## the reaction Al(CH3)2Br* → Al(CH3)2* + Br* on Mo(111)
harmonic transition-state theory on RPBE//rev-vdW-DF2 results
log10 of the forward rate constant in s⁻¹ (200 °C): 10.8
log10 of the forward rate constant in s⁻¹ (300 °C): 11.1
log10 of the forward rate constant in s⁻¹ (400 °C): 11.2
log10 of the backward rate constant in s⁻¹ (300 °C, per site at unit coverages): 8.7
log10 of the reaction probability per collision from the gas (300 °C): 0.0